Simulation summary

When the etch step H(g) → H (on its neighbour O), with none of the surface's bonds parted, though O-Si is stretched to 2.3 Å (the first reaction of H• near the Si-O back bond of (*O)2(*S)SiF; S in place of one of the site's O neighbours) on α-cristobalite SiO2(101) with 4.9 single silanols per nm² (1.63 nm² cell) is calculated with RPBE//r2SCAN+rVV10 (remark: r2SCAN+rVV10 missed its lab check on barriers; another bond may react more easily; semilocal DFT tends to lower or remove radicals' barriers), the Ea from the adsorbed state is 1.44 eV, the transition state energy with respect to the separated reactants is 1.50 eV, the reverse barrier is 0.66 eV and the overall barrier (largest rise from any state to a later one) is 1.50 eV.